## BaBi2O4 (C2/m)
r²SCAN+rVV10 results
shear modulus G: 19 GPa
E: 46 GPa

## Heusler Ni₂HfAl, (211) surface, spin polarization neglected
DFT (r2SCAN) results
E_surf: 2.25 J m⁻²

## stetindite (CeSiO₄)
hybrid DFT (HSE06) results
theoretical bandgap: 3.19 eV

## BeGeN2 (I-42d), (112) surface
DFT (r2SCAN) results
remark: may be polar
E_surf: 3.16 J m⁻²

## CuIn₃P₂Te₂ (P4̄m2), (001) surface
DFT (r2SCAN) results
valence band maximum below the vacuum level: 5.66 eV

## La3O3Se (R-3)
DFT (r2SCAN) results
shear modulus G: 43 GPa
E: 111 GPa

## Ge₅Te₆ (R3̄m)
rev-vdW-DF2 results
E_f: -0.08 eV/atom

## ordered MgTe₀.₅Se₀.₅ (R3m)
DFT (r2SCAN) results
E_f: -1.24 eV/atom